Computed values

We ran r2SCAN with semicore states on an O atom (bonded to 2 In and 1 Zn at 1.92 to 2.13 Å) in InGaZnO4 (amorphous, low density, 4.75 g/cm³) (defect-free, quenched sample 7) (remark: such values missed their lab check; a learned potential made the glass) and found that its nuclear quadrupole coupling constant C_Q of ¹⁷O is -5.08 MHz.